rhombohedral Mg3Pd4Bi intermetallic (space group R-3m) was studied in DFT (r2SCAN), where its D(E_F) with spin-orbit interaction equals 0.29 per eV per atom.

NiAg3Au12 (space group P4/mmm) was studied in DFT (r2SCAN), where its D(E_F) with spin-orbit interaction equals 0.33 per eV per atom.

Within DFT (r2SCAN), orthorhombic MoRhPt intermetallic (space group Imm2) is found to have a D(E_F) with spin-orbit interaction of 0.61 per eV per atom.